Calculated properties

beta-carborundum, Pd incorporated on the C sublattice, charge +2, defect conc. 1E20 cm-3, w/o free-carrier scattering by r2SCAN + T-matrix and Boltzmann transport (remark: this method missed its lab check on dopants that give free carriers; may not be converged in the phonon mesh) -> lattice thermal conductivity at 300 K with defect scattering from the mass difference only 203 W/m·K